compound & symmetry & method & result \\
\hline
KLaNi4P4 & P4/nmm & r2SCAN & transport spin polarization (negative if minority spins dominate) 0.00 %; min. plasma freq. over all directions 0.48 eV; largest principal plasma frequency 4.87 eV; ρλ product 14.0 10⁻¹⁶ Ω m²; resistivity–mean free path product along the most favorable axis 9.4 10⁻¹⁶ Ω m²; resistivity scaling figure of merit ρ0 × λ (worst axis) 785.4 10⁻¹⁶ Ω m² \\
Au2Bi3 & P6_3/mmc, No. 194 & r2SCAN+rVV10 & transport spin polarization (negative if minority spins dominate) 0.00 %; square root of the Fermi-surface average of v_F² 10.22 10⁵ m/s; min. plasma freq. over all directions 5.28 eV; ρλ product 15.1 10⁻¹⁶ Ω m²; resistivity–mean free path product along the most favorable axis 10.5 10⁻¹⁶ Ω m²; resistivity scaling figure of merit ρ0 × λ (worst axis) 19.3 10⁻¹⁶ Ω m² \\
TiWC2 & P6_3/mmc, No. 194 & r2SCAN & transport spin polarization (negative if minority spins dominate) 0.00 %; min. plasma freq. over all directions 1.58 eV; largest principal plasma frequency 2.03 eV; ρλ product 58.4 10⁻¹⁶ Ω m²; resistivity–mean free path product along the most favorable axis 51.7 10⁻¹⁶ Ω m²; resistivity scaling figure of merit ρ0 × λ (worst axis) 78.7 10⁻¹⁶ Ω m² \\
HgBi2 & P-3m1, No. 164 & r2SCAN+rVV10 & transport spin polarization (negative if minority spins dominate) 0.00 %; square root of the Fermi-surface average of v_F² 9.97 10⁵ m/s; min. plasma freq. over all directions 4.44 eV; ρλ product 23.8 10⁻¹⁶ Ω m²; resistivity–mean free path product along the most favorable axis 20.5 10⁻¹⁶ Ω m²; resistivity scaling figure of merit ρ0 × λ (worst axis) 25.8 10⁻¹⁶ Ω m² \\
CsRh2P2 & I4/mmm, No. 139 & r2SCAN & transport spin polarization (negative if minority spins dominate) 0.00 %; min. plasma freq. over all directions 1.12 eV; largest principal plasma frequency 4.07 eV; ρλ product 26.4 10⁻¹⁶ Ω m²; resistivity–mean free path product along the most favorable axis 18.3 10⁻¹⁶ Ω m²; resistivity scaling figure of merit ρ0 × λ (worst axis) 242.2 10⁻¹⁶ Ω m² \\
Au2SnSb & P4/mmm, No. 123 & r2SCAN & transport spin polarization (negative if minority spins dominate) 0.00 %; min. plasma freq. over all directions 9.12 eV; largest principal plasma frequency 9.52 eV; ρλ product 7.8 10⁻¹⁶ Ω m²; resistivity–mean free path product along the most favorable axis 7.5 10⁻¹⁶ Ω m²; resistivity scaling figure of merit ρ0 × λ (worst axis) 8.3 10⁻¹⁶ Ω m² \\
CsBa3 & Fm-3m, No. 225 & r2SCAN+rVV10 & transport spin polarization (negative if minority spins dominate) 0.00 %; square root of the Fermi-surface average of v_F² 2.90 10⁵ m/s; min. plasma freq. over all directions 1.71 eV; ρλ product 51.7 10⁻¹⁶ Ω m²; resistivity–mean free path product along the most favorable axis 51.7 10⁻¹⁶ Ω m²; resistivity scaling figure of merit ρ0 × λ (worst axis) 51.7 10⁻¹⁶ Ω m² \\
KMg2Bi2 & I4/mmm, No. 139 & r2SCAN+rVV10 & transport spin polarization (negative if minority spins dominate) 0.00 %; square root of the Fermi-surface average of v_F² 4.13 10⁵ m/s; min. plasma freq. over all directions 2.13 eV; ρλ product 27.7 10⁻¹⁶ Ω m²; resistivity–mean free path product along the most favorable axis 14.5 10⁻¹⁶ Ω m²; resistivity scaling figure of merit ρ0 × λ (worst axis) 50.7 10⁻¹⁶ Ω m² \\
Cu3Sn & P6_3/mmc, No. 194 & r2SCAN+rVV10 & transport spin polarization (negative if minority spins dominate) 0.00 %; square root of the Fermi-surface average of v_F² 10.73 10⁵ m/s; min. plasma freq. over all directions 7.31 eV; ρλ product 10.0 10⁻¹⁶ Ω m²; resistivity–mean free path product along the most favorable axis 9.7 10⁻¹⁶ Ω m²; resistivity scaling figure of merit ρ0 × λ (worst axis) 10.1 10⁻¹⁶ Ω m² \\
MoNCl & Pmmn, No. 59 & r2SCAN & transport spin polarization (negative if minority spins dominate) 0.00 %; min. plasma freq. over all directions 0.10 eV; largest principal plasma frequency 6.30 eV; ρλ product 24.3 10⁻¹⁶ Ω m²; resistivity–mean free path product along the most favorable axis 8.6 10⁻¹⁶ Ω m²; square root of the Fermi-surface average of v_F² 6.51 10⁵ m/s \\
NbS2 & C2/m, No. 12 & r2SCAN+rVV10 & transport spin polarization (negative if minority spins dominate) 0.00 %; square root of the Fermi-surface average of v_F² 3.06 10⁵ m/s; min. plasma freq. over all directions 1.15 eV; ρλ product 30.2 10⁻¹⁶ Ω m²; resistivity–mean free path product along the most favorable axis 15.6 10⁻¹⁶ Ω m²; resistivity scaling figure of merit ρ0 × λ (worst axis) 93.2 10⁻¹⁶ Ω m² \\
Cu4Se3 & R-3m & r2SCAN & transport spin polarization (negative if minority spins dominate) 0.00 %; min. plasma freq. over all directions 1.83 eV; largest principal plasma frequency 3.76 eV; ρλ product 16.4 10⁻¹⁶ Ω m²; resistivity–mean free path product along the most favorable axis 12.6 10⁻¹⁶ Ω m²; resistivity scaling figure of merit ρ0 × λ (worst axis) 41.5 10⁻¹⁶ Ω m² \\
Y2PSe & P4/mmm, No. 123 & r2SCAN+rVV10 & transport spin polarization (negative if minority spins dominate) 0.00 %; square root of the Fermi-surface average of v_F² 8.64 10⁵ m/s; min. plasma freq. over all directions 4.94 eV; ρλ product 17.3 10⁻¹⁶ Ω m²; resistivity–mean free path product along the most favorable axis 17.0 10⁻¹⁶ Ω m²; resistivity scaling figure of merit ρ0 × λ (worst axis) 17.4 10⁻¹⁶ Ω m² \\
AgAuZn2 & Fm-3m & r2SCAN & transport spin polarization (negative if minority spins dominate) 0.00 %; min. plasma freq. over all directions 9.28 eV; largest principal plasma frequency 9.28 eV; ρλ product 8.5 10⁻¹⁶ Ω m²; resistivity–mean free path product along the most favorable axis 8.5 10⁻¹⁶ Ω m²; resistivity scaling figure of merit ρ0 × λ (worst axis) 8.5 10⁻¹⁶ Ω m² \\
Au4Cd3Zn & P-3m1, No. 164 & r2SCAN & transport spin polarization (negative if minority spins dominate) 0.00 %; min. plasma freq. over all directions 6.20 eV; largest principal plasma frequency 7.61 eV; ρλ product 11.0 10⁻¹⁶ Ω m²; resistivity–mean free path product along the most favorable axis 10.0 10⁻¹⁶ Ω m²; resistivity scaling figure of merit ρ0 × λ (worst axis) 13.5 10⁻¹⁶ Ω m² \\
Pb2Sn2O7 & Fd-3m & r2SCAN+rVV10 & transport spin polarization (negative if minority spins dominate) 0.00 %; square root of the Fermi-surface average of v_F² 0.87 10⁵ m/s; min. plasma freq. over all directions 0.35 eV; ρλ product 385.8 10⁻¹⁶ Ω m²; resistivity–mean free path product along the most favorable axis 385.8 10⁻¹⁶ Ω m²; resistivity scaling figure of merit ρ0 × λ (worst axis) 385.8 10⁻¹⁶ Ω m² \\